First-principles data

According to HSE06 hybrid DFT, a B interstitial defect in monoclinic HfO2 (charge +2, spin 1/2, about C1 symmetry, nucleus: O with 1 B at 1.44 Å and 3 Hf at 2.20 to 2.31 Å, 1.44 Å from the atom with the most spin) (remark: this charge is never the stable one; the sign means little, as η is near 1) has a ¹⁷O quadrupole coupling constant of -3.64 MHz and a ηQ of 0.98.
At the r2SCAN on HSE06 geometries level, a B-on-Si substitution complexed with a P-on-Si substitution in quartz (SiO2) (space group P3221) (charge -1, spin 1/2, about C1 symmetry, nucleus: O with 1 Si at 1.60 Å and 1 P at 1.75 Å, 1.75 Å from the atom with the most spin) (remark: this charge is never the stable one) shows a ¹⁷O quadrupole coupling constant of -6.04 MHz and a spin density integrated over the atom's Voronoi cell of 0.179 electrons.
At the r2SCAN on HSE06 geometries level, a C-on-O substitution in monoclinic ZrO2 (charge +3, spin 1/2, on the O site with 3 Zr at a mean 2.09 Å, about C1 symmetry, nucleus: O with 4 Zr at 2.11 to 2.32 Å, 4.22 Å from the atom with the most spin) shows a ¹⁷O quadrupole coupling constant of 0.72 MHz and a spin density integrated over the atom's Voronoi cell of 0.015 electrons.
According to DD-PBE0 on HSE06 geometries, Cu on Zn's site next to a vacancy of Zn in wurtzite ZnO (space group P63mc) (charge -2, spin 1/2, about Cs symmetry, nucleus: O with 4 Zn at 1.96 to 1.99 Å, 4.87 Å from the atom with the most spin, mean of 2 alike) (remark: the sign means little, as η is near 1) has a ¹⁷O quadrupole coupling constant of -0.30 MHz.